DFT results

| Compound | Case | Functional | Remark | Result |
|---|---|---|---|---|
| amorphous SiOC (9 at.% C, no H, modeled as Si42C10O64) | reaction Si-C + H2S → Si-SH + H-C of one molecule with one Si-C bond, attack at Si with 2 O and 2 C nearest neighbors, breaking a typical 1.89 Å bond to C, which has 4 Si neighbors and bond angles of 82°, 112° and 120° with that bond | PBE0-D3(BJ) on r2SCAN+rVV10 geometries | the glass is a bond-switching model | calculated gap of the cell at Γ (before the molecule comes) 6.84 eV; calculated gap of the cell at Γ (with the molecule beside it, before it reacts) 5.82 eV; calculated gap of the cell at Γ (at the transition state) 5.34 eV; calculated gap of the cell at Γ (in the product) 5.76 eV |
| surface reaction Co(CH2CHCH2)(CO)3* → Co(CH2CHCH)(CO)3* + H* on silicon-terminated CoSi2(111) precovered with 5.4 CH3/nm² | in-plane cell area 1.49 nm² | optB88-vdW//rev-vdW-DF2 | the same calculation in rev-vdW-DF2 missed its lab check on clean surfaces' barriers; the surface itself rearranges; any barrier to entering the layer is left out | energy of the transition state relative to the gas-phase reactant -0.35 eV |